First-principles data

a bilayer of α-In2Se3-type Al2Se3 (fourfold side down) on α-In2Se3-type Al2Se3 (fourfold side up) in AcBbA AcCbA stacking (anion positions in capital letters, lowest atomic plane first) was studied in r²SCAN+rVV10 (remark: not checked against measurements), where its energy relative to AcBbA BaAcB stacking equals 64.01 meV per unit cell and its vertical separation between the closest atomic planes of neighboring layers equals 3.986 angstrom.